Computed values

When a (001)-oriented surface of Fe₂Pt₃Ni (P2/m, No. 10) (13.2 Å film) is calculated with RPBE, the N(E) within ~0.2 eV of E_F is 1.002 states/eV per atom, the degree of spin polarisation around E_F is -60.19 % and the largest single-site spin moment (m_max) is 3.107 μB.
When a (001)-oriented surface of rammelsbergite (NiAs₂) (Pnnm, No. 58) (8.9 Å film) is calculated with WC, the N(E) within ~0.2 eV of E_F is 0.499 states/eV per atom.
We ran optB88-vdW on a (010)-oriented surface of NiAl₂ (P2₁/m, No. 11) (7.0 Å film) and found that its N(E) within ~0.2 eV of E_F is 0.534 states/eV per atom.
When a 2D form of TiVTe₄ (P2/m, No. 10) (2 layers) is calculated with LDA (VWN), the N(E) within ~0.2 eV of E_F is 0.706 states/eV per atom, the degree of spin polarisation around E_F is 25.55 % and the largest single-site spin moment (m_max) is 0.802 μB.
When a (0001)-oriented surface of Mn₃Sn (P6₃/mmc, No. 194) (6.5 Å film) is calculated with LDA, the N(E) within ~0.2 eV of E_F is 1.601 states/eV per atom, the degree of spin polarisation around E_F is -22.64 % and the largest single-site spin moment (m_max) is 2.947 μB.
When a (001)-oriented surface of FeB-type TiSi (Pnma, No. 62) (9.9 Å film) is calculated with WC, the N(E) within ~0.2 eV of E_F is 0.838 states/eV per atom.
We ran PBE+D3(BJ) on a 2D form of WAsBr (Pm, No. 6) (1 layer) (remark: doubtful) and found that its N(E) within ~0.2 eV of E_F is 0.241 states/eV per atom.
When RuCuAl₄ (R3̄m, No. 166) is calculated with vdW-DF2, the N(E) within ~0.2 eV of E_F is 0.373 states/eV per atom.
We ran r²SCAN on hcp Fe and found that its N(E) within ~0.2 eV of E_F is 1.135 states/eV per atom and its ⟨v_F⟩ is 3.887 10⁵ m/s.
When a (101̄0)-oriented surface of CoAg (R3̄m, No. 166) (4.6 Å film) is calculated with BLYP, the N(E) within ~0.2 eV of E_F is 1.409 states/eV per atom, the degree of spin polarisation around E_F is -80.71 % and the largest single-site spin moment (m_max) is 1.911 μB.
When a thin film exposing the (111) face of IrSi₂ (about 10 Å thick) is calculated with WC+SOC, the N(E) within ~0.2 eV of E_F is 0.601 states/eV per atom.
When a (110)-oriented surface of Fe₂CoNi (Pmmm, No. 47) (8.1 Å film) is calculated with PBEsol, the N(E) within ~0.2 eV of E_F is 1.090 states/eV per atom, the degree of spin polarisation around E_F is -59.68 % and the largest single-site spin moment (m_max) is 2.722 μB.
When a (110)-oriented surface of Zr₂CN (P4/mmm, No. 123) (4.7 Å film) is calculated with PBE, the N(E) within ~0.2 eV of E_F is 0.312 states/eV per atom.
When a (111) film of YIn3 (about 11 Å thick) is calculated with PBEsol (remark: doubtful), the N(E) within ~0.2 eV of E_F is 0.527 states/eV per atom.
When the (100) surface of TiCoSi (Pnma) (12.1 Å film) is calculated with PBEsol, the N(E) within ~0.2 eV of E_F is 0.918 states/eV per atom.
We ran r²SCAN on a (010)-oriented surface of MnCoSi (Pnma, No. 62) (7.1 Å film) and found that its N(E) within ~0.2 eV of E_F is 0.497 states/eV per atom, its degree of spin polarisation around E_F is -20.50 % and its largest single-site spin moment (m_max) is 3.548 μB.
When a (110)-oriented surface of ordered Zr₀.₅Ti₀.₅Si₂ (F222, No. 22) (8.6 Å film) is calculated with PBE, the N(E) within ~0.2 eV of E_F is 0.629 states/eV per atom.
We ran PBEsol on a (110)-oriented surface of KIn₃ (Fm3̄m, No. 225) (5.4 Å film) (remark: doubtful) and found that its N(E) within ~0.2 eV of E_F is 0.452 states/eV per atom.
We ran PBE on a (101̄0)-oriented surface of anti-NiAs-type NbN (5.2 Å film) and found that its N(E) within ~0.2 eV of E_F is 0.793 states/eV per atom.
When MoP₄ (C2/c, No. 15) is calculated with LDA, the N(E) within ~0.2 eV of E_F is 0.096 states/eV per atom.
We ran r²SCAN on a (0001)-oriented surface of Cu₃Ga (P6₃/mmc, No. 194) (6.4 Å film) and found that its N(E) within ~0.2 eV of E_F is 0.409 states/eV per atom.
When a (112̄0)-oriented surface of InCu₂Sb (P6̄m2, No. 187) (10.5 Å film) is calculated with r²SCAN+rVV10, the N(E) within ~0.2 eV of E_F is 0.403 states/eV per atom.
We ran PBEsol on a thin film exposing the (101̄0) face of NiTe (about 14 Å thick, with Se for the outermost Te) and found that its N(E) within ~0.2 eV of E_F is 0.628 states/eV per atom.
When a (100)-oriented surface of Lu₂Pd₂In (P4/mbm, No. 127) (7.6 Å film) is calculated with r²SCAN (remark: doubtful: the k-mesh, or the interpolation on it, may be too coarse), the N(E) within ~0.2 eV of E_F is 0.592 states/eV per atom.